First-principles data

Q: What does PET-OMat-S (machine-learned potential) give for triclinic BiTeSeCl4 (P-1, No. 2) (remark: doubtful: it includes the strain energy of another functional's geometry)?
A: The energy of mixing from BiTe2Cl4 and BiSe2Cl4 in the P-1 structure is -20.24 meV/atom.

Q: What does DFT-PBEsol give for bismuth incorporated on the indium sublattice in hexagonal yttrium indium oxide (P6_3cm, No. 185) (1 out of 6)?
A: The substitution energy is 1.6 eV.

Q: What does r²SCAN+rVV10 give for trigonal vanadium hafnium sulfide (VHf2S6) (P-31m, No. 162) (remark: doubtful)?
A: The density of states within about 0.4 eV of the Fermi level is 0.343 states/eV per atom.

Task: estimate the DFT-PBEsol result for monoclinic RuCo6Cu5 intermetallic (Pm, No. 6).
Answer: density of states within about 0.4 eV of the Fermi level 0.999 states/eV per atom, spin polarisation near the Fermi level -45.80 % and largest spin moment on one atom 1.700 μB